ZrTiN [Pmn2_1]; DFT (PBEsol); heat of formation -1.39 eV/atom
CaMn2As2 [P-3m1], +2% biaxial strain in the (0001) plane, other dimensions held; DFT (PBE) (remark: doubtful); N(E) within ~0.2 eV of EF 0.177 states/eV per atom
ordered TiSi0.5Ge0.5 [Pmmm], at 10 GPa; optB88-vdW; N(E) within ~0.2 eV of EF 0.554 states/eV per atom
BaHfO2S [P4/mmm]; MACE-MPA-0 (machine-learned potential); minimum optical phonon frequency ω_min at the Γ point (imaginary modes negative) -117.1 cm-1
ordered Sn0.25Ge0.25Si0.5O2 [P2/m]; r2SCAN meta-GGA (remark: doubtful: it includes the strain energy of another functional's geometry); heat of formation -2.30 eV/atom
Nb4SiCN2 [C2/m]; SCAN (remark: doubtful: it includes the strain energy of another functional's geometry); heat of formation -0.73 eV/atom
Sb2Se2Te, sheet, -1.5% biaxial strain in its plane; r2SCAN meta-GGA; valence band maximum below the vacuum level 5.55 eV
ordered Mg0.5Cd0.5PbO2 [I4mm]; rVV10 (remark: doubtful: the gap is so narrow that the bands may be inverted); electron effective mass m* 0.31 m_0
TiGaSb [Fdd2], +2.4% biaxial strain in the (010) plane; DFT (PBEsol); cell volume per atom 18.6 Å³ per atom
ordered Cd0.5Hg0.5S0.5Se0.5 [P3m1]; PBE+D3; cell volume per atom 26.7 Å³ per atom
Al3InAs4 [P-43m], +1% uniaxial strain along [110], other dimensions held; PBE+D3; E(ε) − E(0) 0.836 meV atom⁻¹; uniaxial stress (+ tensile, − compressive) 1.179 GPa
zinc monoselenide, -1.2% uniaxial strain along [110]; DFT (PBEsol); reciprocal of the direction-averaged inverse hole effective mass 0.218 m_0; E(ε) − E(0) 0.881 meV atom⁻¹; uniaxial stress (+ tensile, − compressive) -0.973 GPa; vs experimental value: unstrained ZnSe (F-43m): hole mass 0.6 m_e (density-of-states)